Computed values

DFT-r2SCAN gives cubic ZnAuMg2 (Fm-3m) a R(450 nm) of 90 %, a R(550 nm) of 90 %, a R(633 nm) of 89 % and a R(650 nm) of 89 %.
DFT-r2SCAN gives cubic RuCoMnV (F-43m) a R(450 nm) of 68 %, a R(550 nm) of 68 %, a R(633 nm) of 61 % and a R(650 nm) of 60 %.
DFT-r2SCAN gives monoclinic GaIn3Pt (C2/m) a R(450 nm) of 72 %, a R(550 nm) of 73 %, a R(633 nm) of 72 % and a R(650 nm) of 72 %.
DFT-r2SCAN predicts that orthorhombic AuRhTa (Imm2) has a R(450 nm) of 54 %, a R(550 nm) of 52 %, a R(633 nm) of 46 % and a R(650 nm) of 45 %.
DFT-r2SCAN gives FeRh2Cu2 (R-3m) a R(450 nm) of 63 %, a R(550 nm) of 62 %, a R(633 nm) of 60 % and a R(650 nm) of 60 %.
DFT-r2SCAN predicts that tetragonal Zn2AuNi (P4/mmm) has a R(450 nm) of 42 %, a R(550 nm) of 49 %, a R(633 nm) of 65 % and a R(650 nm) of 68 %.
r2SCAN+rVV10 gives In2Se (Cmcm) a R(450 nm) of 52 %, a R(550 nm) of 55 %, a R(633 nm) of 53 % and a R(650 nm) of 53 %.
DFT-r2SCAN gives cubic Al12AuLa4 (Im-3m) a R(450 nm) of 62 %, a R(550 nm) of 65 %, a R(633 nm) of 62 % and a R(650 nm) of 63 %.
DFT-r2SCAN predicts that orthorhombic CuPtY (Cmcm) has a R(450 nm) of 48 %, a R(550 nm) of 48 %, a R(633 nm) of 51 % and a R(650 nm) of 53 %.
DFT-r2SCAN predicts that Ti2VB4 (Immm) has a R(450 nm) of 44 %, a R(550 nm) of 49 %, a R(633 nm) of 52 % and a R(650 nm) of 53 %.
DFT-r2SCAN gives Mg2Ga6Sn (Imm2) a R(450 nm) of 73 %, a R(550 nm) of 74 %, a R(633 nm) of 75 % and a R(650 nm) of 75 %.
DFT-r2SCAN predicts that tetragonal Ir3NiSi2 (P-4m2) has a R(450 nm) of 49 %, a R(550 nm) of 61 %, a R(633 nm) of 66 % and a R(650 nm) of 67 %.
DFT-r2SCAN gives cubic Fe4ScP12 (Im-3) a R(450 nm) of 45 %, a R(550 nm) of 44 %, a R(633 nm) of 44 % and a R(650 nm) of 44 %.
DFT-r2SCAN predicts that monoclinic Au11CuCa (C2/m) has a R(450 nm) of 48 %, a R(550 nm) of 60 %, a R(633 nm) of 71 % and a R(650 nm) of 73 %.
DFT-r2SCAN predicts that orthorhombic Ni4Sr3Si4 (Immm) has a R(450 nm) of 45 %, a R(550 nm) of 53 %, a R(633 nm) of 57 % and a R(650 nm) of 57 %.
r2SCAN+rVV10 gives ZrBi4 (I-42m) a R(450 nm) of 58 %, a R(550 nm) of 59 %, a R(633 nm) of 62 % and a R(650 nm) of 62 %.
DFT-r2SCAN gives monoclinic MnTaTi3 (C2/m) a R(450 nm) of 57 %, a R(550 nm) of 58 %, a R(633 nm) of 58 % and a R(650 nm) of 57 %.
DFT-r2SCAN predicts that cubic InZnCuPd (F-43m) has a R(450 nm) of 45 %, a R(550 nm) of 33 %, a R(633 nm) of 87 % and a R(650 nm) of 91 %.
r2SCAN+rVV10 predicts that monoclinic IrLa6Se3S2 (C2/m) has a R(450 nm) of 28 %, a R(550 nm) of 16 %, a R(633 nm) of 20 % and a R(650 nm) of 23 %.
DFT-r2SCAN predicts that monoclinic Ga4Cu2Mg (C2/m) has a R(450 nm) of 75 %, a R(550 nm) of 76 %, a R(633 nm) of 75 % and a R(650 nm) of 75 %.
DFT-r2SCAN predicts that orthorhombic CuZr3C (Cmcm) has a R(450 nm) of 36 %, a R(550 nm) of 47 %, a R(633 nm) of 57 % and a R(650 nm) of 59 %.
DFT-r2SCAN predicts that tetragonal SnCe2H2 (I4/mmm) has a R(450 nm) of 49 %, a R(550 nm) of 47 %, a R(633 nm) of 45 % and a R(650 nm) of 46 %.
DFT-r2SCAN predicts that tetragonal CuZr2Mg (P4mm) has a R(450 nm) of 60 %, a R(550 nm) of 61 %, a R(633 nm) of 63 % and a R(650 nm) of 64 %.
DFT-r2SCAN gives TiFe4P2 (P42/mnm) a R(450 nm) of 52 %, a R(550 nm) of 53 %, a R(633 nm) of 55 % and a R(650 nm) of 55 %.
DFT-r2SCAN gives tetragonal Ag6RaSe4 (I4/mmm) a R(450 nm) of 27 %, a R(550 nm) of 31 %, a R(633 nm) of 31 % and a R(650 nm) of 31 %.
DFT-r2SCAN gives monoclinic Ga2Ag5 (C2/c) a R(450 nm) of 73 %, a R(550 nm) of 75 %, a R(633 nm) of 76 % and a R(650 nm) of 76 %.
DFT-r2SCAN gives hcp scandium (P6_3/mmc) a R(450 nm) of 59 %, a R(550 nm) of 54 %, a R(633 nm) of 53 % and a R(650 nm) of 52 %.
DFT-r2SCAN predicts that hexagonal GaAgZr (P-62m) has a R(450 nm) of 56 %, a R(550 nm) of 55 %, a R(633 nm) of 55 % and a R(650 nm) of 55 %.
DFT-r2SCAN gives tetragonal ZrSc2La (P4/mmm) a R(450 nm) of 59 %, a R(550 nm) of 63 %, a R(633 nm) of 63 % and a R(650 nm) of 62 %.
DFT-r2SCAN predicts that Ti3Co2In (P4/mmm) has a R(450 nm) of 52 %, a R(550 nm) of 49 %, a R(633 nm) of 48 % and a R(650 nm) of 47 %.
DFT-r2SCAN predicts that Hf2Co (Pnma) has a R(450 nm) of 53 %, a R(550 nm) of 49 %, a R(633 nm) of 51 % and a R(650 nm) of 53 %.
DFT-r2SCAN predicts that LaY2Ni4Al2 (C2/m) has a R(450 nm) of 51 %, a R(550 nm) of 55 %, a R(633 nm) of 57 % and a R(650 nm) of 58 %.